VOHF (P2_12_12_1, no. 19) | r2SCAN+U | E_hull 32 meV per atom | volumetric mass density 3.78 g/cm3